Simulation summary

Formula, Symmetry, System, Method, Computed electronic band gap [eV]
Co5 Fe7 Ni1 Pt1, P4mm, at 5 GPa, r2SCAN, 0.0
Pb2 S3 Te1 Zn2, R3m, on the lattice of Pb2Cd2S3Te, HSE06, 1.2